a-InGaZnO₄ (cooling rate 3 K/ps), O atom (bonded to 3 Ga; to 2 Ga and 1 Zn without the defect; 1.46 Å from the defect) at an O vacancy (charge +2; the missing O was bonded to 3 Ga; nearest metals Ga at 1.6 Å, Ga at 2.1 Å, Ga at 2.7 Å, Ga at 2.7 Å and In at 3.2 Å)
functional: HSE06 on r2SCAN geometries
remark: such values missed their lab check; a learned potential made the glass; includes a lasting rearrangement of the glass
¹⁷O NMR quadrupolar coupling parameter C_Q: 5.61 MHz

am-Ga₂O₃, O atom (bonded to 3 Ga; 3.10 Å from the defect) at an O vacancy holding one H (charge -1; as H on metal; the missing O was bonded to 3 Ga; nearest metals Ga at 1.7 Å, Ga at 1.7 Å, Ga at 2.0 Å, Ga at 3.3 Å and Ga at 3.3 Å)
functional: r²SCAN
remark: such values missed their lab check; a learned potential made the glass; metals trap two of the electrons
¹⁷O NMR quadrupolar coupling parameter C_Q: 5.00 MHz
quadrupolar asymmetry: 0.52

non-crystalline In–Ga–Zn oxide with [In]:[Ga]:[Zn] = 3:1:1, O atom (bonded to 3 In and 1 Zn; 2.98 Å from the defect) at an O vacancy with one H 3.4 Å away (charge -1; as H on metal; the missing O was bonded to 2 In, 1 Ga and 1 Zn; the metals nearest to the vacant site are In at 1.9 Å, In at 1.9 Å, In at 2.5 Å, Zn at 2.5 Å and Ga at 3.3 Å)
functional: HSE06 on r2SCAN geometries
remark: such values missed their lab check; a learned potential made the glass; metals trap two of the electrons, and in HSE06 such forms are almost never as stable as charge +1
¹⁷O NMR quadrupolar coupling parameter C_Q: 2.38 MHz

amorphous In-Ga-Zn oxide (In:Ga:Zn = 1:4:1), O atom (bonded to 2 Ga; to 3 Ga without the defect; 1.55 Å from the defect) at interstitial H (charge -1; as a hydroxyl; nearest metals Ga at 2.2 Å, Ga at 2.7 Å, Ga at 2.7 Å, Ga at 2.8 Å and In at 3.0 Å)
functional: r²SCAN
remark: such values missed their lab check; a learned potential made the glass; metals trap two of the electrons, and in HSE06 such forms are almost never as stable as charge +1; includes a lasting rearrangement of the glass
¹⁷O NMR quadrupolar coupling parameter C_Q: -4.24 MHz
quadrupolar asymmetry: 0.81

amorphous In-Zn-O with In:Zn = 1:2, O atom (bonded to 4 Zn at 1.83 to 2.13 Å), sample 6, generated by quenching, no defect introduced
functional: r2SCAN with semicore states
remark: such values missed their lab check; a learned potential made the glass
¹⁷O NMR quadrupolar coupling parameter C_Q: 2.29 MHz

amorphous In-Ga-O with In:Ga = 1:2, O atom (bonded to 3 Ga at 1.85 to 2.28 Å), sample 6, generated by quenching, no defect introduced
functional: r2SCAN with semicore states
remark: such values missed their lab check; a learned potential made the glass; the sign means little, as η is near 1
¹⁷O NMR quadrupolar coupling parameter C_Q: -4.86 MHz

non-crystalline In–Ga–Zn oxide with [In]:[Ga]:[Zn] = 1:3:6, O atom (bonded to 3 Ga at 1.86 to 2.00 Å), sample 5, generated by quenching, no defect introduced
functional: LAK on r2SCAN geometries
remark: such values missed their lab check; a learned potential made the glass
¹⁷O NMR quadrupolar coupling parameter C_Q: 3.54 MHz

amorphous In-Ga-O with In:Ga = 2:1, O atom (bonded to 2 In and 1 Ga; to 3 In without the defect; 3.13 Å from the defect) at an O vacancy holding two H (charge 0; as two H on metals; the missing O was bonded to 2 In and 1 Ga; nearest metals Ga at 1.9 Å, In at 2.0 Å, In at 2.1 Å, In at 3.4 Å and In at 3.8 Å)
functional: LAK on r2SCAN geometries
remark: such values missed their lab check; a learned potential made the glass; the structure isn't a minimum in HSE06; includes a lasting rearrangement of the glass
¹⁷O NMR quadrupolar coupling parameter C_Q: 3.79 MHz

amorphous Ga-Zn-O with Ga:Zn = 1:1, O atom (bonded to 4 Zn at 1.90 to 2.18 Å), sample 8, generated by quenching, no defect introduced
functional: LAK on r2SCAN geometries
remark: such values missed their lab check; a learned potential made the glass
¹⁷O NMR quadrupolar coupling parameter C_Q: 2.86 MHz

amorphous In-Ga oxide (In:Ga = 1:5), O atom (bonded to 3 Ga at 1.84 to 2.14 Å), defect-free, quenched sample 3
functional: r2SCAN with semicore states
remark: such values missed their lab check; a learned potential made the glass; the sign means little, as η is near 1
¹⁷O NMR quadrupolar coupling parameter C_Q: 3.56 MHz

non-crystalline In–Ga–Zn oxide with [In]:[Ga]:[Zn] = 2:3:1, O atom (bonded to 1 In and 2 Ga at 1.85 to 2.11 Å), sample 5, generated by quenching, no defect introduced
functional: LAK on r2SCAN geometries
remark: such values missed their lab check; a learned potential made the glass
¹⁷O NMR quadrupolar coupling parameter C_Q: -2.76 MHz

amorphous In-Zn-O with In:Zn = 5:1, O atom (bonded to 3 In and 1 Zn at 1.96 to 2.22 Å), sample 3, generated by quenching, no defect introduced
functional: r2SCAN with semicore states
remark: such values missed their lab check; a learned potential made the glass
¹⁷O NMR quadrupolar coupling parameter C_Q: -2.18 MHz

amorphous In-Ga-O with In:Ga = 1:1, O atom (bonded to 2 Ga; 3.19 Å from the defect) at interstitial H (charge -1; as a hydroxyl; nearest metals Ga at 2.6 Å, In at 2.6 Å, In at 2.6 Å, Ga at 3.1 Å and In at 3.2 Å)
functional: r²SCAN
remark: such values missed their lab check; a learned potential made the glass; it may ionize in a larger cell; metals trap two of the electrons, and in HSE06 such forms are almost never as stable as charge +1; includes a lasting rearrangement of the glass
¹⁷O NMR quadrupolar coupling parameter C_Q: -4.76 MHz
quadrupolar asymmetry: 0.70

non-crystalline In–Ga–Zn oxide with [In]:[Ga]:[Zn] = 1:1:2, O atom (neighbours Ga at 1.94 Å (which has 4 O), In at 2.10 Å (5 O), In at 2.16 Å (6 O); 1.68 Å from the defect) at an O vacancy (charge +2; the missing O was bonded to 4 In; nearest metals In at 2.3 Å, In at 2.4 Å, In at 2.4 Å, Zn at 2.8 Å and In at 3.3 Å)
functional: r²SCAN
remark: such values missed their lab check; a learned potential made the glass; includes a lasting rearrangement of the glass; the sign means little, as η is near 1
¹⁷O NMR quadrupolar coupling parameter C_Q: 2.73 MHz
quadrupolar asymmetry: 0.87

amorphous Ga-Zn-O with Ga:Zn = 2:1, O atom (bonded to 2 Ga and 1 Zn; 3.35 Å from the defect) at an O vacancy (charge +2; the missing O was bonded to 2 Ga and 1 Zn; nearest metals Ga at 1.9 Å, Ga at 2.1 Å, Zn at 2.5 Å, Ga at 3.4 Å and Ga at 3.5 Å)
functional: r²SCAN
remark: such values missed their lab check; a learned potential made the glass
¹⁷O NMR quadrupolar coupling parameter C_Q: 6.09 MHz
quadrupolar asymmetry: 0.29

amorphous In-Zn oxide (In:Zn = 1:1), O atom (bonded to 2 In and 2 Zn; 3.13 Å from the defect) at an O vacancy (charge 0; the missing O was bonded to 4 In; nearest metals In at 1.4 Å, In at 2.0 Å, In at 2.4 Å, In at 2.5 Å and Zn at 3.3 Å)
functional: HSE06 on r2SCAN geometries
remark: such values missed their lab check; a learned potential made the glass
¹⁷O NMR quadrupolar coupling parameter C_Q: 2.63 MHz

non-crystalline In–Ga–Zn oxide with [In]:[Ga]:[Zn] = 4:1:1, O atom (bonded to 3 In and 1 Zn; 2.49 Å from the defect) at an O vacancy with one H 4.2 Å away (charge -1; as H on metal; the missing O was bonded to 1 In and 2 Ga; the metals nearest to the vacant site are Zn at 1.7 Å, In at 1.8 Å, In at 2.3 Å, In at 2.4 Å and Ga at 3.5 Å)
functional: LAK on r2SCAN geometries
remark: such values missed their lab check; a learned potential made the glass; metals trap two of the electrons, and in HSE06 such forms are almost never as stable as charge +1
¹⁷O NMR quadrupolar coupling parameter C_Q: 1.74 MHz

amorphous Ga-Zn oxide (Ga:Zn = 1:2), O atom (bonded to 1 Ga and 3 Zn; 3.36 Å from the defect) at an O vacancy holding one H (charge -1; as H on metal; the missing O was bonded to 1 Ga and 3 Zn; nearest metals Zn at 1.7 Å, Ga at 1.9 Å, Zn at 1.9 Å, Zn at 2.0 Å and Zn at 3.5 Å)
functional: LAK on r2SCAN geometries
remark: such values missed their lab check; a learned potential made the glass; it may ionize in a larger cell; metals trap two of the electrons, and in HSE06 such forms are almost never as stable as charge +1
¹⁷O NMR quadrupolar coupling parameter C_Q: -2.16 MHz

amorphous In-Ga-Zn oxide (In:Ga:Zn = 5:1:3), O atom (bonded to 1 Ga and 3 Zn; 3.58 Å from the defect) at interstitial H (charge -1; as H on metal; nearest metals Zn at 1.7 Å, In at 1.9 Å, In at 2.7 Å, In at 3.3 Å and Ga at 3.3 Å)
functional: HSE06 on r2SCAN geometries
remark: such values missed their lab check; a learned potential made the glass; usually not the lowest form at this charge; the sign means little, as η is near 1
¹⁷O NMR quadrupolar coupling parameter C_Q: 2.89 MHz

non-crystalline In–Ga–Zn oxide with [In]:[Ga]:[Zn] = 10:1:1, O atom (bonded to 4 In; 2.82 Å from the defect) at interstitial H (charge +1; as a hydroxyl; nearest metals In at 2.5 Å, In at 2.6 Å, In at 2.6 Å, In at 2.7 Å and In at 3.2 Å)
functional: r²SCAN
remark: such values missed their lab check; a learned potential made the glass
¹⁷O NMR quadrupolar coupling parameter C_Q: 1.84 MHz
quadrupolar asymmetry: 0.81

amorphous In-Ga-Zn oxide (In:Ga:Zn = 3:1:2), O atom (neighbours Zn at 2.03 Å (which has 3 O), In at 2.15 Å (5 O), Zn at 2.16 Å (4 O), In at 2.26 Å (5 O); 2.55 Å from the defect) at an O vacancy holding one H (charge -1; as H on metal; the missing O was bonded to 1 In and 3 Zn; nearest metals Zn at 1.7 Å, Zn at 1.9 Å, In at 2.0 Å, Zn at 2.1 Å and Zn at 3.3 Å)
functional: LAK on r2SCAN geometries
remark: such values missed their lab check; a learned potential made the glass; it may ionize in a larger cell; metals trap two of the electrons, and in HSE06 such forms are almost never as stable as charge +1
¹⁷O NMR quadrupolar coupling parameter C_Q: 4.48 MHz
quadrupolar asymmetry: 0.23

amorphous In-Ga oxide (In:Ga = 3:1), O atom (neighbours Ga at 1.91 Å (which has 4 O), In at 2.25 Å (5 O), In at 2.26 Å (5 O), In at 2.53 Å (6 O); 3.18 Å from the defect) at an O vacancy (charge +2; the missing O was bonded to 2 In and 2 Ga; nearest metals Ga at 2.3 Å, In at 2.3 Å, Ga at 2.4 Å, In at 2.6 Å and Ga at 3.4 Å)
functional: HSE06 on r2SCAN geometries
remark: such values missed their lab check; a learned potential made the glass; includes a lasting rearrangement of the glass
¹⁷O NMR quadrupolar coupling parameter C_Q: 2.93 MHz
quadrupolar asymmetry: 0.87

amorphous In-Ga-Zn oxide (In:Ga:Zn = 3:2:1), O atom (bonded to 1 In, 1 Ga and 1 Zn at 1.84 to 2.06 Å), defect-free, quenched sample 8
functional: LAK on r2SCAN geometries
remark: such values missed their lab check; a learned potential made the glass
¹⁷O NMR quadrupolar coupling parameter C_Q: -3.02 MHz

amorphous In-Zn-O with In:Zn = 1:5, O atom (bonded to 4 Zn; 3.14 Å from the defect) at an O vacancy (charge 0; the missing O was bonded to 2 In and 2 Zn; nearest metals Zn at 1.7 Å, In at 1.9 Å, In at 2.3 Å, Zn at 2.3 Å and Zn at 2.9 Å)
functional: r²SCAN
remark: such values missed their lab check; a learned potential made the glass; it may ionize in a larger cell
¹⁷O NMR quadrupolar coupling parameter C_Q: 4.11 MHz
quadrupolar asymmetry: 0.85